Computed values

At the r2SCAN level, Sr3Ru5O17 [P-1, No. 2] shows a calculated direct band gap of 0.73 eV.